{"formula": "Ba2Mn3As2O2 (100) surface", "sg": "#139", "case": "7.8 Å thick film", "xc": "DFT (PBEsol)", "remark": "not the ground state", "N(E) within ~0.2 eV of E_F [states/eV per atom]": 0.622, "spin polarization ratio near the Fermi energy [%]": -32.68, "largest local spin magnetic moment μ_spin [μ_B]": 3.720}
{"formula": "Sc3In2Se6", "sg": "C2/m", "case": "(010) surface, 11.5 Å film", "xc": "r2SCAN+SOC", "N(E) within ~0.2 eV of E_F [states/eV per atom]": 0.244}
{"formula": "SrPtAs", "case": "(11-20)-oriented film, thickness: approx. 11 Å, indexing: ordered cell, substitution: Ca for outermost Sr", "xc": "DFT (PBEsol)", "N(E) within ~0.2 eV of E_F [states/eV per atom]": 0.535}
{"formula": "TaPd2", "sg": "Immm", "case": "(100) surface, 4.3 Å film", "xc": "mBEEF", "N(E) within ~0.2 eV of E_F [states/eV per atom]": 0.941}
{"formula": "Y3Sc7", "case": "(100) film, about 8 Å thick ({110} on the underlying cubic axes)", "xc": "rMS-RPBEl", "N(E) within ~0.2 eV of E_F [states/eV per atom]": 1.894}
{"formula": "RuZn4 (110) surface", "sg": "#87", "case": "17.7 Å thick film", "xc": "HISS", "N(E) within ~0.2 eV of E_F [states/eV per atom]": 0.158}
{"formula": "Zr6CuTe2", "sg": "P-62m", "case": "(10-10) surface, 6.6 Å film", "xc": "r2SCAN+SOC", "N(E) within ~0.2 eV of E_F [states/eV per atom]": 1.347}
{"formula": "AuAg5 (101) surface", "sg": "#123", "case": "11.2 Å thick film", "xc": "r2SCAN+D3(BJ)+SOC", "remark": "doubtful", "N(E) within ~0.2 eV of E_F [states/eV per atom]": 0.251}
{"formula": "PdNi2Al3", "sg": "P4/mmm", "xc": "r2SCAN-L", "N(E) within ~0.2 eV of E_F [states/eV per atom]": 0.395}
{"formula": "NbIr (100) surface", "sg": "#51", "case": "6.8 Å thick film", "xc": "r2SCAN+SOC", "N(E) within ~0.2 eV of E_F [states/eV per atom]": 1.109}
{"formula": "RuPd5GeSi2", "sg": "#38", "xc": "DFT (r2SCAN)", "N(E) within ~0.2 eV of E_F [states/eV per atom]": 0.431}
{"formula": "La2Pt3PdSn2 (11-20) surface", "sg": "#156", "case": "9.2 Å thick film", "xc": "AM05", "N(E) within ~0.2 eV of E_F [states/eV per atom]": 0.609}
{"formula": "VHfNbC3 (11-20) surface", "sg": "#156", "case": "6.2 Å thick film", "xc": "DFT (PBEsol)", "N(E) within ~0.2 eV of E_F [states/eV per atom]": 0.396}
{"formula": "La6GeSe5 (010) surface", "sg": "#12", "case": "6.4 Å thick film", "xc": "r2SCAN+SOC", "N(E) within ~0.2 eV of E_F [states/eV per atom]": 0.393}
{"formula": "Fe2Ir5Ni2 (100) surface", "sg": "#12", "case": "10.5 Å thick film", "xc": "DFT (LDA)", "remark": "not the ground state", "N(E) within ~0.2 eV of E_F [states/eV per atom]": 1.581, "spin polarization ratio near the Fermi energy [%]": -1.01, "largest local spin magnetic moment μ_spin [μ_B]": 2.861}
{"formula": "CaLaSi2", "case": "(001)-oriented film, thickness: approx. 13 Å, indexing: ordered cell, substitution: Ga for outermost Si", "xc": "DFT (PBEsol)", "N(E) within ~0.2 eV of E_F [states/eV per atom]": 0.654}